| formula | symmetry | case | experimental value | functional | result |
|---|---|---|---|---|---|
| intermetallic SrNiPbSn | Cmcm | - | - | DFT-r2SCAN | formation energy from the elements -0.45 eV/atom |
| monoclinic Sr2CdWO6 | - | - | - | DFT-r2SCAN | formation energy from the elements -2.63 eV/atom |
| Cs4ZrTe3Se | Pnma | - | - | r²SCAN+rVV10 | crystallographic density Dx 4.22 g/cm^3; energy above the convex hull of competing phases -10 meV per atom; E_coh 3.51 eV/atom |
| BaScO(BO3) | P-6 | - | - | DFT-r2SCAN | formation energy from the elements -3.25 eV/atom |
| Na2NiO2 (sodium nickel oxide) | Immm | - | - | the Bethe-Salpeter equation (on r²SCAN's bands) | S1 exciton binding energy (BSE) 1.856 eV; E(first bright exciton) − E(S1) 1313 meV; total oscillator strength of the lowest bright exciton 0.25 per nm³; polarization-maximized oscillator strength of the lowest bright excitonic transition 0.7 per nm³; singlet–triplet exchange splitting of the lowest exciton 888.5 meV |
| Fe8C | I4/mmm | - | - | DFT-r2SCAN | average volume per atom 11.2 A^3/atom |
| CsIrF6 (cesium iridium fluoride) | R-3 | - | - | DFT-r2SCAN | average volume per atom 17.7 A^3/atom |
| intermetallic LiSrPt | Pnma | - | - | DFT-r2SCAN | crystallographic density Dx 7.12 g/cm^3; energy above the convex hull of competing phases 18 meV per atom; E_coh 3.66 eV/atom; N(EF) 0.38 per eV per atom |
| niobium pentachloride | C2/m | - | - | DFT-HSE06 | computed E_gap 3.29 eV |
| Sr2WRe2O12 (strontium tungsten rhenium oxide) | Pba2 | - | - | DFT-HSE06 | computed Eg (direct) 4.00 eV |
| NbRuSb half-Heusler | - | - | - | DFT-HSE06 | computed Eg (direct) 2.33 eV |
| Ba3SnN (barium tin nitride) | P63/mmc | - | - | DFT-r2SCAN | maximum atomic magnetic moment μ_max 0.41 μ_B; μ0M 0.06 T; Fermi-level spin polarization magnitude 55 %; magnetic energy difference ΔE = E_other − EFM (lowest-energy other order) 8 meV per magnetic atom |
| HfZrSe6 (hafnium zirconium selenide) | Pm | - | - | a calculation of effective masses (r²SCAN on HSE06+D3's structure, without spin-orbit coupling) | minimum eigenvalue of the hole effective-mass tensor 0.20 mₑ; mh* along the heaviest direction 2.93 mₑ; energy separation to the next band at the valence band maximum 0.35 eV; minimum CB to CB+1 separation ΔE_min around the CBM 0.22 eV; minimum energy spacing between the highest and second-highest valence bands near the band edge 0.14 eV; abs(Ec↑ − Ec↓) 0.00 eV |
| zinc fluoride | I41/amd | - | ZnF2 (P42/mnm): band gap = 7.0 eV | DFT-HSE06 | computed E_gap 6.16 eV |
| LiBiO3 | Pnma | - | - | DFT-r2SCAN | magnetization M 0.00 Bohr magnetons per atom |
| germanium telluride | Pnma | - | GeTe (R3m): optical gap = 0.8 eV (crystalline, approximate absorption edge, probably Burstein-shifted above the true gap) | DFT-HSE06 | computed Eg (direct) 0.85 eV; computed band-gap energy (incl. SOC) 0.48 eV |
| YNiSi2 (yttrium nickel silicide) | Cmcm | wavelength: 633, thickness: 10 | - | PBEsol, from the optical spectrum | Drude plasma frequency 4.10 eV |
| K4ZnAs2 | R-3m | - | - | DFT-r2SCAN | computed Kane energy at the minimum direct band gap 0.00 eV |
| WOCl3 | Imm2 | - | - | r²SCAN, of the electrons alone, at long wavelengths | birefringence magnitude 0.361; real part of the refractive index 2.206 |
| hafnium oxysulfate | Cmcm | element: O | - | r²SCAN, with a core hole | site-averaged oxygen 1s XPS binding energy calculated with a core hole 530.33 eV; ΔEB of O 1s (max − min over sites) 2.74 eV |
| MoSe2O7 | P1 | - | - | r²SCAN+rVV10 | average volume per atom 14.1 A^3/atom |
| intermetallic CaAu2 | Imma | - | - | DFT-PBEsol | λ × mean-squared phonon energy 29 meV²; ωln 6.6 meV |
| intermetallic MgIrCuSn | F-43m | - | - | r²SCAN+rVV10 | crystallographic density Dx 10.57 g/cm^3; energy above the convex hull of competing phases 101 meV per atom; E_coh 4.45 eV/atom; N(EF) 0.38 per eV per atom |
| Ba4AlSi3 (barium aluminum silicide) | Pmc21 | - | - | DFT-r2SCAN | formation energy from the elements -0.45 eV/atom |
| YIrC (yttrium iridium carbide) | Pmmm | - | - | r²SCAN+rVV10 | average volume per atom 16.4 A^3/atom |
| SbI2 | P4/nbm | - | - | r²SCAN+D4 | magnetization M 0.00 Bohr magnetons per atom |
| NaBiTi2O6 | R3 | - | - | r²SCAN+rVV10 | average volume per atom 11.6 A^3/atom |
| Ag2GaTe2I | I-4m2 | - | - | DFT-HSE06 | magnetization M 0.00 Bohr magnetons per atom |
| V2GaAl5 | P4/mmm | - | - | DFT-r2SCAN | crystallographic density Dx 4.41 g/cm^3; energy above the convex hull of competing phases -4 meV per atom; E_coh 4.09 eV/atom; N(EF) 0.15 per eV per atom |
| WSe4 | Cm | - | - | r²SCAN+D4 | electron effective mass for density of states calculations 0.69 mₑ; minimum CB to CB+1 separation ΔE_min around the CBM 0.21 eV; electron effective mass in the lightest direction 0.34 mₑ; effective electron mass mn* in the direction of largest mass 1.15 mₑ; energy separation to the next conduction band at the CBM 0.34 eV; valence-band DOS effective mass 2.27 mₑ |
| rhombohedral CsGeBr3 | R3m | - | - | r²SCAN+rVV10 | mode-averaged longitudinal polar-optical phonon energy 20 meV; static dielectric constant ε0 in the Fröhlich polaron model 13.8 |
| AgNbS2 (silver niobium sulfide) | P63/mmc | - | - | r²SCAN+rVV10 | average volume per atom 17.4 A^3/atom |